Formula & Symmetry & Method & Real part of the relative permittivity at 633 nm & ε″(633 nm) \\
\hline
gold antimonide (AuSb$_5$) & C2/m, No. 12 & r2SCAN+rVV10 & -36 & 18 \\